DFT results

Mg3BeS4 (space group I-42m)
functional: r2SCAN
formation enthalpy: -1.51 eV per atom

rhombohedral Y2Zr2N3 (space group R-3m)
functional: r2SCAN
formation enthalpy: -1.62 eV per atom

rhombohedral ZnSn(BO3)2 (space group R-3)
functional: HSE06
formation enthalpy: -2.08 eV per atom

orthorhombic BaRh2Zn3 (space group Cmcm)
functional: r²SCAN+rVV10
formation enthalpy: -0.41 eV per atom

orthorhombic La2Cu2Ga (space group Cmmm)
functional: r2SCAN
formation enthalpy: -0.35 eV per atom

TaNb4W4 (space group I4/mmm)
functional: r2SCAN
formation enthalpy: -0.04 eV per atom

rock-salt PbSe (space group Fm-3m)
functional: HSE06
formation enthalpy: -0.61 eV per atom
measured: formation enthalpy -103 kJ/mol (cubic)

rhombohedral PbSn(BO3)2 (space group R-3)
functional: r2SCAN
formation enthalpy: -2.15 eV per atom

tetragonal Ba3Nb2O7 (space group I4/mmm)
functional: r²SCAN+rVV10
formation enthalpy: -3.15 eV per atom

Mo4N3 (space group Imm2)
functional: r2SCAN
formation enthalpy: -0.25 eV per atom

rhombohedral Tl2Nb3Se6 (space group R32)
functional: r2SCAN
formation enthalpy: -0.94 eV per atom

orthorhombic SrLaO2(O2) (space group Amm2)
functional: r²SCAN+rVV10
formation enthalpy: -2.51 eV per atom